Simulation summary

With PBEsol+DMFT, we obtain for BaCo2Sn2 (I4/mmm) a largest lasting magnetic moment of any d shell in the paramagnetic regime of 0.532 μB, a maximum equal-time d-shell moment of 1.510 μB and a mass enhancement m*/m of 1.949. With r2SCAN meta-GGA, we obtain for Sr2AgO4 (I4/mmm) a lowest q = 0 optical phonon frequency ν_opt (minus sign if imaginary) of 92.13 1/cm. With r2SCAN-L, we obtain for PdSnBi2 (Cmmm) (on the lattice of PdSnSb2) (remark: doubtful) a mean carrier speed at the Fermi energy of 8.409 10⁵ m/s. Calculations on Ba2CaPbSe4 (P2/m) (on the lattice of Ba2CaPbTe4) with HSE06 hybrid DFT yield a calculated lowest direct band-gap energy E_dir of 2.836 eV. With EAM (force field), we obtain for Ag4Al3 (Immm) (-1% biaxial strain in the (001) plane) (remark: doubtful: it relaxed to a cell whose proportions differ from the given one's by over 8%) a lowest q = 0 optical phonon frequency ν_opt (minus sign if imaginary) of 42.60 1/cm. With vdW-DF-cx, we obtain for Zr2Mo (C2/m) a volume of 19.5 Å³ per atom. Calculations on Al2PAs (Pmc21) (+1% uniaxial strain along [100]) with GFN1-xTB (tight binding) yield an energy relative to the unstrained structure of 0.597 meV/atom and an applied uniaxial stress (σ > 0 for tension) of 0.886 GPa. Calculations on MgZn2Cl6 (C2/m) with TASK (remark: doubtful) yield a directional harmonic mean hole mass ⟨1/mh*⟩⁻¹ of 1.637 mₑ. Calculations on Ti2FeH2 (I4/mmm) with MS-PBEl yield a ΔEf of -0.40 eV/atom. With DFT (PBEsol), we obtain for Zn3WN4 (I-42m) a lowest q = 0 optical phonon frequency ν_opt (minus sign if imaginary) of 140.6 1/cm. With DFT (PBEsol), we obtain for Cd2HgZnSe4 (P-4m2) a volume of 26.9 Å³ per atom. With r2SCAN+SOC, we obtain for AgTi5 (P-6m2) a volume of 17.3 Å³ per atom. With r2SCAN meta-GGA, we obtain for Ti3Zn2Ga (P-3m1) a volume of 15.3 Å³ per atom. With r2SCAN meta-GGA, we obtain for BaCaOSe (P63mc) a me* of 0.35 mₑ. Calculations on Ga4SnSb2Te (I-42m) with DFT-LDA yield a ΔEf of -0.14 eV/atom. Calculations on Ge4C (R3m) (+3% biaxial strain in the (0001) plane, other dimensions held) with r2SCAN+SOC yield a calculated band gap Eg of 0.00 eV. With DFT (PBEsol), we obtain for Zr2ZnGa5 (Cmmm) (remark: without LO-TO splitting) a top zone-centre optical mode of 252 1/cm. With DFT (PBEsol), we obtain for B4N2AsP (Pm) (remark: doubtful: the cell and its end members may not have kept one structure) an enthalpy of mixing ΔH_mix from the Pmn21 end members B2NP and B2NAs of 6.201 meV/atom. With DFT (PBEsol), we obtain for MgB2SeS3 (Cm) a volume of 17.5 Å³ per atom. Calculations on Hf2Te (I4/mmm) (on the lattice of Ti2Te) with DFT (PBEsol) yield a DOS near EF (about ±0.2 eV) of 0.633 states/eV per atom, a mean carrier speed at the Fermi energy of 5.577 10⁵ m/s, a free-carrier plasma energy averaged over all directions of 5.664 eV, a basal-plane Drude plasma energy ħω_p of 5.353 eV, a Drude plasma frequency for light polarized along c of 6.241 eV and a direction-averaged resistivity scaling figure of merit (ρ0λ) of 9.643 10⁻¹⁶ Ω m². With DFT (PBEsol), we obtain for Sn3Pb3Si2 (P3m1) a volume of 32.8 Å³ per atom. With optB88-vdW, we obtain for In5NP3As (R3m) a calculated band gap Eg of 0.00 eV. With DFT (PBEsol), we obtain for NaGeO6I (P312) a me* of 0.53 mₑ. Calculations on Pb3ZnSTe3 (R3m) (on the lattice of Pb3CdSTe3) with HSE06 hybrid DFT (remark: doubtful: a control may not isolate what it is meant to, or may not be quite as described) yield a calculated lowest direct band-gap energy E_dir of 1.055 eV.